Computed values

r²SCAN predicts that MgTi2O2(PO4)2 (P21/c) has a volume of 11.6 Å³/atom. G0W0 from r2SCAN predicts that ordered In₀.₈₇₅Ga₀.₁₂₅P (F-43m) has a theoretical band gap by G0W0 of 1.46 eV.